Computed values

Formula, Symmetry, Case, Functional, Remark, Result
Na2Tl, C2221, "r2SCAN structure, axes a < c < b", DFT-PBEsol, -, "(ρ₀λ)_a, constant mean free path 106 ×10⁻¹⁶ Ω m²; ρ₀λ product along b (constant mean free path approximation) 120 ×10⁻¹⁶ Ω m²; ρ₀λ product along c (constant mean free path approximation) 115 ×10⁻¹⁶ Ω m²; ρλ product (constant mean free path, from the direction-averaged conductivity) 113 ×10⁻¹⁶ Ω m²"
hafnium lead carbide MAX phase, -, -, LAK, not checked against measurements, "(ρ₀λ)_a, constant mean free path 9.78 ×10⁻¹⁶ Ω m²; ρ₀λ product along c (constant mean free path approximation) 40.7 ×10⁻¹⁶ Ω m²; direction-averaged ρ₀λ product (constant mean free path approximation) 13.1 ×10⁻¹⁶ Ω m²"
Lu5NiPb3, #193, structure optimized with r2SCAN, LAK, -, "(ρ₀λ)_a, constant mean free path 29.2 ×10⁻¹⁶ Ω m²; ρ₀λ product along c (constant mean free path approximation) 16.3 ×10⁻¹⁶ Ω m²; ρλ product (constant mean free path, from the direction-averaged conductivity) 23.1 ×10⁻¹⁶ Ω m²"
TaPt3, #59, "DFT-r2SCAN optimised structure, a_0 < c_0 < b_0", DFT-HSE06, -, "(ρ₀λ)_a, constant mean free path 13.6 ×10⁻¹⁶ Ω m²; ρ₀λ product along b (constant mean free path approximation) 13.4 ×10⁻¹⁶ Ω m²; ρ₀λ product along c (constant mean free path approximation) 33.3 ×10⁻¹⁶ Ω m²; ρλ product (constant mean free path, from the direction-averaged conductivity) 16.8 ×10⁻¹⁶ Ω m²"
NiAs-type RhBi, -, structure optimized with r2SCAN, r2SCAN+SOC, the lattice has imaginary phonons at 295 K in one or more functionals, "(ρ₀λ)_a, constant mean free path 9.08 ×10⁻¹⁶ Ω m²; ρ₀λ product along c (constant mean free path approximation) 12.6 ×10⁻¹⁶ Ω m²; ρλ product (constant mean free path, from the direction-averaged conductivity) 10.0 ×10⁻¹⁶ Ω m²"
K, Fm-3m, r2SCAN structure, DFT-r2SCAN, -, ρ₀λ figure of merit in the constant-mean-free-path approximation 23.0 ×10⁻¹⁶ Ω m²
CrB-type YGe, -, "r²SCAN meta-GGA geometry, axes labelled b, a, c from longest to shortest", DFT-r2SCAN, -, "(ρ₀λ)_a, constant mean free path 70.9 ×10⁻¹⁶ Ω m²; ρ₀λ product along b (constant mean free path approximation) 34.4 ×10⁻¹⁶ Ω m²; ρ₀λ product along c (constant mean free path approximation) 8.34 ×10⁻¹⁶ Ω m²; ρλ product (constant mean free path, from the direction-averaged conductivity) 18.4 ×10⁻¹⁶ Ω m²"
LaOsGe3, #107, structure optimized with r2SCAN, DFT-PBEsol, -, "(ρ₀λ)_a, constant mean free path 25.6 ×10⁻¹⁶ Ω m²; ρ₀λ product along c (constant mean free path approximation) 13.5 ×10⁻¹⁶ Ω m²; ρλ product (constant mean free path, from the direction-averaged conductivity) 19.7 ×10⁻¹⁶ Ω m²"
In4PbBi3, #140, structure optimized with r2SCAN, DFT-r2SCAN, "without dispersion, so weakly bound layers or chains may lie too far apart", "(ρ₀λ)_a, constant mean free path 17.9 ×10⁻¹⁶ Ω m²; ρ₀λ product along c (constant mean free path approximation) 55.0 ×10⁻¹⁶ Ω m²; ρλ product (constant mean free path, from the direction-averaged conductivity) 23.1 ×10⁻¹⁶ Ω m²"
SrZn11, I41/amd, r2SCAN structure, DFT-HSE06, -, "(ρ₀λ)_a, constant mean free path 23.1 ×10⁻¹⁶ Ω m²; ρ₀λ product along c (constant mean free path approximation) 27.1 ×10⁻¹⁶ Ω m²; ρλ product (constant mean free path, from the direction-averaged conductivity) 24.3 ×10⁻¹⁶ Ω m²"
Hf4CuSi4, #12, "crystal structure from r²SCAN, cell edges b, c, a in order of increasing length", LAK, -, "ρλ product (constant mean free path, from the direction-averaged conductivity) 21.3 ×10⁻¹⁶ Ω m²"
B2 LuMg, #221, structure optimized with r2SCAN, DFT-HSE06, -, ρ₀λ figure of merit in the constant-mean-free-path approximation 11.5 ×10⁻¹⁶ Ω m²
Au2Be, #139, -, DFT-HSE06, not checked against measurements, "(ρ₀λ)_a, constant mean free path 8.60 ×10⁻¹⁶ Ω m²; ρ₀λ product along c (constant mean free path approximation) 8.64 ×10⁻¹⁶ Ω m²; direction-averaged ρ₀λ product (constant mean free path approximation) 8.61 ×10⁻¹⁶ Ω m²"
antiperovskite Ti3AlC, -, structure optimized with r2SCAN, DFT-PBEsol, the lattice has imaginary phonons at 295 K in one or more functionals, ρ₀λ figure of merit in the constant-mean-free-path approximation 16.2 ×10⁻¹⁶ Ω m²
Sc4NCl6, #55, "r²SCAN meta-GGA geometry, axes labelled b, a, c from longest to shortest", DFT-HSE06, -, "(ρ₀λ)_a, constant mean free path 843 ×10⁻¹⁶ Ω m²; ρ₀λ product along b (constant mean free path approximation) 843 ×10⁻¹⁶ Ω m²; ρ₀λ product along c (constant mean free path approximation) 16.1 ×10⁻¹⁶ Ω m²; ρλ product (constant mean free path, from the direction-averaged conductivity) 46.5 ×10⁻¹⁶ Ω m²"
Cr5B3, #140, structure optimized with r2SCAN, LAK, -, "(ρ₀λ)_a, constant mean free path 8.59 ×10⁻¹⁶ Ω m²; ρ₀λ product along c (constant mean free path approximation) 7.30 ×10⁻¹⁶ Ω m²; ρλ product (constant mean free path, from the direction-averaged conductivity) 8.11 ×10⁻¹⁶ Ω m²"